- Al7Ag5Ca (Imm2): r2SCAN (remark: metallic, and in good metals electrons carry most of the heat) Pugh's ductility index (B/G) 1.74, vl 5.40 km s⁻¹, vt 3.08 km s⁻¹, average sound velocity 3.42 km s⁻¹, ΘD 391 K, minimum phonon thermal conductivity 0.95 W/(m K)
- Gd5O10Se2Br3 (C2/m): HSE06 calculated smallest direct band-gap energy Eg,dir 5.05 eV
- Fr2NaEuI6 (Fm-3m): r²SCAN+rVV10 DOS at the Fermi level 0.61 per eV per atom
- PdPb2F6 (Cmce): HSE06 calculated smallest direct band-gap energy Eg,dir 3.57 eV, calculated band gap with SOC 3.44 eV, calculated direct gap Eg,dir with spin-orbit coupling included 3.44 eV
- vanadium(IV) oxide(M2): r²SCAN+U depth of the other spin channel's band edge below the valence band maximum 0.83 eV, E_CBM(opposite spin) − E_CBM 0.93 eV
- Pt15PdMg4 (P4/mmm): r2SCAN 450 nm reflectance 63 %, 550 nm reflectance 66 %, 633 nm reflectance 70 %, 650 nm reflectance 70 %
- PuGd2O6 (Immm): r2SCAN hole effective mass along the a axis 1.2 m_0, hole effective mass along the b axis 2.1 m_0, mh* (∥ c) 2.4 m_0
- RhMnSi (P-62m): r2SCAN E_f -0.72 eV per atom
- K2ZnP4O12 (Cc): r²SCAN shifted to the HSE06 gap energy at which direct absorption first reaches 1 per micrometre 7.76 eV, calculated onset–gap separation (E_onset − E_gap) 0.70 eV, energy at which direct absorption first reaches 10 per micrometre 8.73 eV, coefficient of direct absorption for 589 nm light 0.00 per μm, ideal solar cell efficiency for a 0.5 μm thick absorber with direct absorption only 0.0 %
- Al2Ca4N (I4_1/amd): r2SCAN (remark: metallic, and in good metals electrons carry most of the heat) Pugh's ductility index (B/G) 1.30, vl 6.65 km s⁻¹, vt 4.10 km s⁻¹, average sound velocity 4.52 km s⁻¹, ΘD 468 K, minimum phonon thermal conductivity 1.0 W/(m K)
- AgRu3La6 (P2_1/m): r2SCAN mean Bader effective charge QB of La 1.10 e, mean Bader effective charge QB of Ru -1.79 e, mean Bader effective charge QB of Ag -1.22 e
- Al4Pd6Sr (P-6m2): r2SCAN modulus of rigidity 50.5 GPa, E 134 GPa, Poisson's ratio ν 0.32, mass per unit volume 7.59 g cm⁻³, incompressibility K 127 GPa, Ranganathan–Ostoja-Starzewski anisotropy index 0.17
- MnLiTeO6 (P312): r2SCAN σ_abs/V for a small spherical nanoparticle in water at λ = 400–700 nm 2.1 μm²/μm³, σ_abs/V for a small spherical nanoparticle in water at λ = 700–1350 nm 9.2 μm²/μm³
- Cu2BeSnS4 (I-42m): r2SCAN Pugh's ductility index (B/G) 2.21, vl 5.52 km s⁻¹, vt 2.93 km s⁻¹, average sound velocity 3.28 km s⁻¹, ΘD 370 K, minimum phonon thermal conductivity 0.91 W/(m K)
- Al3CdLi4 (P-4m2): r2SCAN mean Bader effective charge QB of Li 0.85 e, mean Bader effective charge QB of Cd -1.46 e, mean Bader effective charge QB of Al -0.64 e
- Au4CaGe2 (C2/m): r2SCAN perceptual lightness L* 82, CIE a* -1, color parameter b* 3, C*ab 4